MgSnS2 (Pnma) / HSE06+D3 / average volume per atom 22.5 Å3/atom
(001) Ba1 Ga1 Mg4 surface (No. 51) / r2SCAN meta-GGA / surface energy 0.55 J m⁻²
CsHf2S4 (P21/m) / r2SCAN meta-GGA / theoretical density 5.26 g/cm3 / energy relative to competing phases -30 meV atom⁻¹ / E_coh 5.45 eV atom⁻¹ / DOS at EF 0.32 per eV per atom
C4 Hf3 W1 (No. 194) / r2SCAN meta-GGA / incompressibility 282 GPa